DFT results

Compound & Symmetry & Method & Remark & Maximum zone-center phonon frequency (no LO-TO splitting) [cm^-1] \\
\hline
Ca2ScO3 & Immm & HSE12 & without LO-TO splitting & 439 \\